| formula | system | method | remark | result |
|---|---|---|---|---|
| amorphous HfO2 with 6.7 OH per nm² | reaction HfCp2Me2 → Hf(C5H5)2Me* + Me* (HfCp2Me2 = bis(cyclopentadienyl)dimethylhafnium), 1.19 nm² cell, gas at 10 Pa | transition-state theory on r2SCAN+rVV10 | this method missed its lab check on sticking probabilities; a lower path may exist; one patch of a glass that a learned potential made; with estimated vibrations | log10 A (s⁻¹), reaction from the adsorbed state, 250 °C 11.3; log10 of the surface reaction rate constant relative to the adsorbed state, k in s⁻¹, T = 250 °C -0.9 |
| Si-O bond-breaking reaction between H2O and SiF3-OH in liquid water | associative pathway in pure water, 3 extra explicit H2O | r2SCAN-D4/SMD//B3LYP-D4 | this method missed its lab check | largest free energy barrier at 25 °C measured from the reactants or any preceding minimum 16.8 kJ/mol; log10(k_Eyring/s⁻¹) per bond at 25 °C in pure water 9.8 |
| F-exchanged hydroxylated wurtzite ZnO(0001) (initially 5.6 bridging OH per nm², 5.5 OH per nm² converted to F) | lateral cell area of 1.08 nm² | r2SCAN+rVV10 | the polar slab has an unscreened field | change in vacuum level on surface modification, aligned to the potential in the slab interior 2.59 eV |
| the gas-phase ion-pair formation e⁻ + BClI2 → BI2⁺ + Cl⁻ + e⁻ | - | ωB97M-V//ωB97X-D3(BJ) | not checked against measurements | thermodynamic threshold (T = 0 K) 8.21 eV |
| HfCl4 on α-cristobalite SiO2 (101) with 4.9 Si-H groups per square nanometre | molecular adsorbate, areal density 0.61 nm⁻² | r2SCAN+rVV10 | - | shortest non-bonded adsorbate Hf to surface O distance 3.60 Å; largest change in Hf-Cl bond length on adsorption 0.010 Å |
| the gas-phase dissociative ionization e⁻ + RuH2(CO)2 → RuH2(CO) + CO⁺ + 2 e⁻ | - | B2GP-PLYP-D3(BJ)//ωB97X-D3(BJ) | not checked against measurements | thermodynamic threshold (T = 0 K) 15.79 eV |
| splitting of Ta(CH3)Cl4* into TaCl4* and CH3* on the Al3Ta(110) surface with aluminum as the outermost layer | - | rev-vdW-DF2 | this method missed its lab check | forward barrier Ea,fwd, referenced to the adsorbed reactant 0.38 eV |
| cleavage of adsorbed SiHN(CH3)2 into adsorbed SiN(CH3)2 and H on TaSi2(10-12) | - | non-spin-polarized r2SCAN+rVV10//rev-vdW-DF2 | the same calculation in rev-vdW-DF2 missed its lab check; these minima needn't be the lowest | forward activation energy from the local minimum immediately preceding the transition state 0.016 eV; reverse reaction barrier, Eb,rev, from the minimum reached by downhill relaxation from the TS to the product side 0.091 eV |
| gaseous SnCl(NH2)3 | name: triamidochlorotin | ωB97M-V//ωB97X-D3(BJ) | - | N(2p) character of the attached electron's orbital at the anion's equilibrium geometry 26 %; Sn(5s) character of the attached electron's orbital at the anion's equilibrium geometry 26 %; Sn(5p) character of the attached electron's orbital at the anion's equilibrium geometry 26 %; Cl(3p) character of the attached electron's orbital at the anion's equilibrium geometry 14 %; contribution from outside the free atoms' occupied shells to the extra electron's orbital in the optimised anion 5 %; root-mean-square radius of the excess electron's orbital at the optimized anion geometry 2.2 Å |
| gas-phase dissociation AlCl2(OtBu) → AlCl2 + OtBu | - | B2GP-PLYP-D3(BJ)//ωB97X-D3(BJ) | not checked against measurements | D_0 4.99 eV |
| clean Ir(111) surface | C atom (bonded to 3 H and C) of intact adsorbed acetic acid, adsorption density 0.98 nm⁻² | r2SCAN ΔSCF on r2SCAN+rVV10 geometries | the hole is probably overscreened in this small cell; a charge-transfer final state, so the main line may lie higher | EB(C 1s) (EF = 0, calibrated to one experimental line) 285.71 eV |
| H interstitial in an amorphous Ga-Zn mixed oxide (Ga:Zn = 1:5 by moles of metal) | sample #3 (150 atoms), Fermi level at the CBM, relative to ½H2 | HISS | a learned potential made the glass; not checked against measurements | minimum formation energy among the sites for charge +1 -0.42 eV; minimum E_form over sites (q = -1, non-hydride structures omitted at q = -1) 0.14 eV; defect formation energy at the lowest-energy site (q = -1, OH beside two trapped electrons) 0.04 eV |